First-principles data

At the DD-PBE0 on HSE06 geometries level, a nitrogen–strontium defect pair (N_O–Sr_Hf) in baddeleyite-type HfO₂ (charge +2, spin 1/2, on the O site with 3 Hf at a mean 2.08 Å, about C1 symmetry, nucleus: Hf with 7 O at 2.02 to 2.24 Å and 1 N at 2.56 Å, 2.56 Å from the atom with the most spin) (remark: the isotropic part lacks core polarization) shows an isotropic ¹⁷⁷Hf hyperfine coupling a of 14.2 MHz and an axial ¹⁷⁷Hf hyperfine coupling b (A∥ = a + 2b) of 0.93 MHz.